| crystal | space group | theory | result |
|---|---|---|---|
| Ti<sub>3</sub>Zn<sub>3</sub>N | Fd-3m, cubic | r2SCAN | Ti 3d projected DOS at the Fermi level (states/eV per Ti atom) 1.18; Zn 3d projected DOS at the Fermi level (states/eV per Zn atom) 0.019; N 2p projected DOS at the Fermi level (states/eV per N atom) 0.061 |
| Mg<sub>2</sub>Rh | P-62m, hexagonal | r2SCAN | Rh 4d projected DOS at the Fermi level (states/eV per Rh atom) 0.31 |
| Sc<sub>5</sub>NiIn<sub>4</sub> | P4/mmm, tetragonal | r2SCAN | Sc 3d projected DOS at the Fermi level (states/eV per Sc atom) 0.70; Ni 3d projected DOS at the Fermi level (states/eV per Ni atom) 0.38; In 5s projected DOS at the Fermi level (states/eV per In atom) 0.023; In 5p projected DOS at the Fermi level (states/eV per In atom) 0.22 |
| PtAgAu<sub>2</sub> | Cmmm, orthorhombic | r2SCAN | Pt 5d projected DOS at the Fermi level (states/eV per Pt atom) 0.43; Ag 4d projected DOS at the Fermi level (states/eV per Ag atom) 0.023; Au 5d projected DOS at the Fermi level (states/eV per Au atom) 0.12 |
| HfPd<sub>5</sub>Au<sub>6</sub> | Immm, orthorhombic | r2SCAN | Hf 5d projected DOS at the Fermi level (states/eV per Hf atom) 0.62; Pd 4d projected DOS at the Fermi level (states/eV per Pd atom) 0.32; Au 5d projected DOS at the Fermi level (states/eV per Au atom) 0.12 |
| PrCoGa | Pnma, orthorhombic | r2SCAN | Pr 5d projected DOS at the Fermi level (states/eV per Pr atom) 0.54; Co 3d projected DOS at the Fermi level (states/eV per Co atom) 0.57; Ga 4s projected DOS at the Fermi level (states/eV per Ga atom) 0.018; Ga 4p projected DOS at the Fermi level (states/eV per Ga atom) 0.40 |
| MgHf2Ru5B2 | P4/mbm | r2SCAN | Hf 5d projected DOS at the Fermi level (states/eV per Hf atom) 0.58; Ru 4d projected DOS at the Fermi level (states/eV per Ru atom) 1.10; B 2p projected DOS at the Fermi level (states/eV per B atom) 0.16 |
| Ta<sub>6</sub>NbW<sub>3</sub> | P2<sub>1</sub>/m, monoclinic | r2SCAN | Ta 5d projected DOS at the Fermi level (states/eV per Ta atom) 0.80; Nb 4d projected DOS at the Fermi level (states/eV per Nb atom) 1.01; W 5d projected DOS at the Fermi level (states/eV per W atom) 0.75 |
| CuAuBe<sub>4</sub> | F-43m, cubic | r2SCAN | Cu 3d projected DOS at the Fermi level (states/eV per Cu atom) 0.089; Au 5d projected DOS at the Fermi level (states/eV per Au atom) 0.095 |
| Sc<sub>2</sub>IrPdGa<sub>4</sub> | Amm2, orthorhombic | r2SCAN | Sc 3d projected DOS at the Fermi level (states/eV per Sc atom) 0.83; Ir 5d projected DOS at the Fermi level (states/eV per Ir atom) 0.47; Pd 4d projected DOS at the Fermi level (states/eV per Pd atom) 0.18; Ga 4s projected DOS at the Fermi level (states/eV per Ga atom) 0.033; Ga 4p projected DOS at the Fermi level (states/eV per Ga atom) 0.32 |
| LuRu<sub>2</sub>Si<sub>2</sub> | I4/mmm, tetragonal | r2SCAN | Lu 5d projected DOS at the Fermi level (states/eV per Lu atom) 0.55; Lu 4f projected DOS at the Fermi level (states/eV per Lu atom) 0.002; Ru 4d projected DOS at the Fermi level (states/eV per Ru atom) 0.51; Si 3p projected DOS at the Fermi level (states/eV per Si atom) 0.17 |
| ScNi<sub>2</sub>Zn<sub>2</sub> | C2/m, monoclinic | r2SCAN | Sc 3d projected DOS at the Fermi level (states/eV per Sc atom) 0.67; Ni 3d projected DOS at the Fermi level (states/eV per Ni atom) 0.51; Zn 3d projected DOS at the Fermi level (states/eV per Zn atom) 0.008 |
| MnRu<sub>4</sub>Ga<sub>3</sub> | I4/mmm, tetragonal | r2SCAN | Mn 3d projected DOS at the Fermi level (states/eV per Mn atom) 0.31; Ru 4d projected DOS at the Fermi level (states/eV per Ru atom) 1.17; Ga 4s projected DOS at the Fermi level (states/eV per Ga atom) 0.016; Ga 4p projected DOS at the Fermi level (states/eV per Ga atom) 0.11 |
| Sc6Se2S3 | C2/m | r2SCAN | Sc 3d projected DOS at the Fermi level (states/eV per Sc atom) 0.75; Se 4p projected DOS at the Fermi level (states/eV per Se atom) 0.053; S 3p projected DOS at the Fermi level (states/eV per S atom) 0.034 |
| ZrPdCu2 | Cmcm | r2SCAN | Zr 4d projected DOS at the Fermi level (states/eV per Zr atom) 0.81; Pd 4d projected DOS at the Fermi level (states/eV per Pd atom) 0.14; Cu 3d projected DOS at the Fermi level (states/eV per Cu atom) 0.094 |
| Au4SnSb | P1 | r2SCAN | Au 5d projected DOS at the Fermi level (states/eV per Au atom) 0.10; Sn 5s projected DOS at the Fermi level (states/eV per Sn atom) 0.075; Sn 5p projected DOS at the Fermi level (states/eV per Sn atom) 0.56; Sb 5s projected DOS at the Fermi level (states/eV per Sb atom) 0.040; Sb 5p projected DOS at the Fermi level (states/eV per Sb atom) 0.54 |
| Sr<sub>2</sub>Pt<sub>12</sub>Ge<sub>7</sub> | P-6, hexagonal | r2SCAN | Sr 4d projected DOS at the Fermi level (states/eV per Sr atom) 0.37; Pt 5d projected DOS at the Fermi level (states/eV per Pt atom) 0.33; Ge 4s projected DOS at the Fermi level (states/eV per Ge atom) 0.060; Ge 4p projected DOS at the Fermi level (states/eV per Ge atom) 0.28 |
| Zr<sub>2</sub>Cu<sub>5</sub>Zn<sub>12</sub> | R-3m, rhombohedral | r2SCAN | Zr 4d projected DOS at the Fermi level (states/eV per Zr atom) 1.45; Cu 3d projected DOS at the Fermi level (states/eV per Cu atom) 0.092; Zn 3d projected DOS at the Fermi level (states/eV per Zn atom) 0.010 |
| Hf3Zr3MnBi2 | P-62m | r2SCAN | Hf 5d projected DOS at the Fermi level (states/eV per Hf atom) 0.52; Zr 4d projected DOS at the Fermi level (states/eV per Zr atom) 0.60; Mn 3d projected DOS at the Fermi level (states/eV per Mn atom) 0.40; Bi 6s projected DOS at the Fermi level (states/eV per Bi atom) 0.003; Bi 6p projected DOS at the Fermi level (states/eV per Bi atom) 0.048 |
| ZrFe<sub>4</sub>Ni | F-43m, cubic | r2SCAN | Zr 4d projected DOS at the Fermi level (states/eV per Zr atom) 0.78; Fe 3d projected DOS at the Fermi level (states/eV per Fe atom) 0.82; Ni 3d projected DOS at the Fermi level (states/eV per Ni atom) 1.39 |
| Sc2WC3 | Pbam | r2SCAN | Sc 3d projected DOS at the Fermi level (states/eV per Sc atom) 0.46; W 5d projected DOS at the Fermi level (states/eV per W atom) 0.65; C 2p projected DOS at the Fermi level (states/eV per C atom) 0.13 |
| Co<sub>3</sub>Ir<sub>2</sub> | C2/m, monoclinic | r2SCAN | Co 3d projected DOS at the Fermi level (states/eV per Co atom) 1.10; Ir 5d projected DOS at the Fermi level (states/eV per Ir atom) 0.86 |
| NiRhCuIn | F-43m, cubic | r2SCAN | Ni 3d projected DOS at the Fermi level (states/eV per Ni atom) 0.27; Rh 4d projected DOS at the Fermi level (states/eV per Rh atom) 0.30; Cu 3d projected DOS at the Fermi level (states/eV per Cu atom) 0.13; In 5s projected DOS at the Fermi level (states/eV per In atom) 0.030; In 5p projected DOS at the Fermi level (states/eV per In atom) 0.13 |
| BaPtAl | P4/nmm | r²SCAN+rVV10 | Ba 5d projected DOS at the Fermi level (states/eV per Ba atom) 0.72; Pt 5d projected DOS at the Fermi level (states/eV per Pt atom) 0.25; Al 3p projected DOS at the Fermi level (states/eV per Al atom) 0.47 |
| ZrMn<sub>6</sub>Ge<sub>5</sub>Sb | P-6m2, hexagonal | r2SCAN | Zr 4d projected DOS at the Fermi level (states/eV per Zr atom) 0.46; Mn 3d projected DOS at the Fermi level (states/eV per Mn atom) 0.49; Ge 4s projected DOS at the Fermi level (states/eV per Ge atom) 0.022; Ge 4p projected DOS at the Fermi level (states/eV per Ge atom) 0.10; Sb 5s projected DOS at the Fermi level (states/eV per Sb atom) 0.010; Sb 5p projected DOS at the Fermi level (states/eV per Sb atom) 0.27 |
| Ti<sub>3</sub>FeCo<sub>2</sub> | P4/mmm, tetragonal | r2SCAN | Ti 3d projected DOS at the Fermi level (states/eV per Ti atom) 0.52; Fe 3d projected DOS at the Fermi level (states/eV per Fe atom) 0.31; Co 3d projected DOS at the Fermi level (states/eV per Co atom) 0.19 |
| Cu<sub>11</sub>Ga | Cmmm, orthorhombic | r2SCAN | Cu 3d projected DOS at the Fermi level (states/eV per Cu atom) 0.11; Ga 4s projected DOS at the Fermi level (states/eV per Ga atom) 0.12; Ga 4p projected DOS at the Fermi level (states/eV per Ga atom) 0.47 |
| YMg4Pt2 | P42/mnm | r2SCAN | Y 4d projected DOS at the Fermi level (states/eV per Y atom) 1.29; Pt 5d projected DOS at the Fermi level (states/eV per Pt atom) 0.16 |
| LaMg2 | P6/mmm | r2SCAN | La 5d projected DOS at the Fermi level (states/eV per La atom) 1.43; La 4f projected DOS at the Fermi level (states/eV per La atom) 0.15 |
| La<sub>4</sub>GeN<sub>2</sub> | Cmcm, orthorhombic | r2SCAN | La 5d projected DOS at the Fermi level (states/eV per La atom) 0.71; La 4f projected DOS at the Fermi level (states/eV per La atom) 0.075; Ge 4s projected DOS at the Fermi level (states/eV per Ge atom) 0.009; Ge 4p projected DOS at the Fermi level (states/eV per Ge atom) 0.15; N 2p projected DOS at the Fermi level (states/eV per N atom) 0.072 |
| Sr2Rh | Pnma | r2SCAN | Sr 4d projected DOS at the Fermi level (states/eV per Sr atom) 0.45; Rh 4d projected DOS at the Fermi level (states/eV per Rh atom) 0.33 |
| Li<sub>2</sub>PdSb | F-43m, cubic | r2SCAN | Pd 4d projected DOS at the Fermi level (states/eV per Pd atom) 0.35; Sb 5s projected DOS at the Fermi level (states/eV per Sb atom) 0.030; Sb 5p projected DOS at the Fermi level (states/eV per Sb atom) 0.71 |